We ran r2SCAN+rVV10 on PdNi$_6$Cu$_2$Sn$_3$ intermetallic [#164] ((0001) in-plane biaxial strain of -3%) and found that its average volume per atom is 12.6 A^3/atom.

When Mo$_2$S$_2$SeTe [#156] is calculated with PBE0@PBE, the calculated E$_g$^dir is 1.776 eV.

We ran PBEsol on lead tin niobium oxide (Pb$_2$SnNb$_3$O$_9$) [#164] ((0001) in-plane biaxial strain of -0.8%) and found that its density of states within about 0.4 eV of the Fermi energy is 0.357 states/eV per atom, its energy difference ΔE with respect to the unstrained lattice is 0.275 meV atom⁻¹ and its average in-plane stress (tensile positive) is -0.390 GPa.

We ran PET-OMAD-S+D3(BJ) (machine-learned potential) on scandium calcium sulfide (Sc$_2$CaS$_4$) [#227] and found that its ΔH$_f$ is -2.08 eV/atom.

We ran LDA on Hg$_4$SSe$_2$Te [#38] and found that its density is 8.118 g/cm³, its nearest-neighbor distance averaged over all atoms is 2.599 Å, its lattice parameter a is 4.324 Å, its unit cell dimension b is 8.667 Å, its length of lattice vector c is 12.22 Å and its ⟨d$_{NN}$⟩ (Hg site, 4-fold coordination) is 2.652 Å.

We ran r2SCAN on titanium tantalum carbide (TiTaC$_2$) [#10] (-1.5% uniaxial strain parallel to [001]) and found that its calculated bandgap is 0.00 eV.

We ran PBE on Ge2Sb2Te5 [Cm] (+1% biaxial strain in the (001) plane) and found that its longest Sb–neighbour distance in the first coordination sphere is 3.342 Å and its relative change in the (001) interplanar spacing is -0.320 %.

When ordered Mg$_{0.5}$Hg$_{0.5}$S [#160] is calculated with PET-MAD-S 1.6 (machine-learned potential), the average volume per atom is 24.4 A^3/atom.

When zirconium aluminum oxide (Zr$_{10}$Al$_6$O) [#162] ((11-20) in-plane biaxial strain of -2.4%) is calculated with PBE, the lattice parameter a is 8.197 Å, the length of lattice vector c is 5.382 Å, the density is 5.662 g/cm³, the nearest-neighbor distance averaged over all atoms is 2.595 Å, the shortest Al–X distance (X in the first shell) is 2.819 Å and the longest Al–neighbour distance in the first coordination sphere is 3.586 Å.

We ran LDA on MoPAs [#36] (+2.4% uniaxial strain parallel to [100]) and found that its density of states within about 0.2 eV of the Fermi energy is 0.205 states/eV per atom.

When lead tin titanium oxide (Pb$_2$SnTiO$_6$) [#225] ((001) in-plane biaxial strain of -2.25%) is calculated with r2SCAN+SOC, the average electron effective mass is 0.29 m0.

When thorium ruthenium germanide (ThRu$_2$Ge$_2$) [#139] is calculated with PBEsol, the density of states within about 0.2 eV of the Fermi energy is 0.492 states/eV per atom, the VRH shear modulus G is 75.35 GPa, the VRH-averaged elastic modulus E is 196.7 GPa, the C11 is 250.1 GPa, the C12 is 150.7 GPa and the C13 is 114.3 GPa.

We ran HSE06 on CsPbIBr$_2$ [#123] and found that its calculated bandgap is 1.99 eV.

We ran PBEsol on hafnium selenide (HfSe$_2$) [#194] (remark: doubtful: it includes the strain energy of another functional's geometry) and found that its energy relative to the 1T phase is 172.4 meV atom⁻¹.

When Ge$_2$Si [#139] is calculated with PBEsol (remark: doubtful), the density of states within about 0.2 eV of the Fermi energy is 0.438 states/eV per atom.

We ran PBEsol on magnesium zinc selenide (MgZn$_2$Se$_3$) [#156] and found that its harmonic average of the effective mass of holes over crystal directions is 0.324 m0.

We ran r2SCAN on platinum titanium silicide (Pt$_6$TiSi$_2$) [#174] ((0001) in-plane biaxial strain of -1%) and found that its lattice parameter a is 6.612 Å, its length of lattice vector c is 3.552 Å, its density is 15.74 g/cm³, its nearest-neighbor distance averaged over all atoms is 2.472 Å, its shortest Ti–X distance (X in the first shell) is 2.477 Å and its longest Ti–neighbour distance in the first coordination sphere is 2.718 Å.

When EuIr$_2$Pb$_2$ intermetallic [#129] is calculated with PBE+U, the lattice parameter a is 4.646 Å and the length of lattice vector c is 11.29 Å.

When AgRu$_3$ intermetallic [#221] is calculated with r2SCAN, the density of states within about 0.2 eV of the Fermi energy is 0.810 states/eV per atom, the mean Fermi velocity ⟨v$_F$⟩ is 4.986 10⁵ m/s, the spin polarization near E$_F$ is -3.51 % and the highest spin moment of any atom is 1.256 μB.

When GaN [P63/mmc] (at 3 GPa) is calculated with r2SCAN+rVV10, the lattice parameter a is 3.172 Å, the length of lattice vector c is 6.436 Å, the density is 4.957 g/cm³, the nearest-neighbor distance averaged over all atoms is 1.832 Å and the ⟨d$_{NN}$⟩ (Ga site, 3-fold coordination) is 1.832 Å. As measured, GaN (P63mc) at ambient pressure has a density of 6.15 g/cm³ (298 K).

When thallium vanadium selenide (Tl$_3$VSe$_4$) [#217] is calculated with PBE, the average volume per atom is 30.7 A^3/atom.

When ordered Cd$_{0.5}$Zn$_{0.5}$Te [#115] (in the unit cell of HgZnTe$_2$) is calculated with PET-OMat-S (machine-learned potential), the K$_0$ is 37 GPa.

We ran r2SCAN+D3(BJ) on mercury bromide (HgBr$_2$) [#137] and found that its calculated bandgap is 1.69 eV. Experimentally, HgBr2 (Cmc21) has a band gap of 3.6 eV.

When BaSrHf2O6 [Imm2, #44] is calculated with BLYP, the average volume per atom is 14.8 A^3/atom.